* Sc3AlO6 (R-3): MACE-MPA-0 (machine-learned potential) lowest optical phonon at the zone centre (negative if imaginary) 151.6 cm⁻¹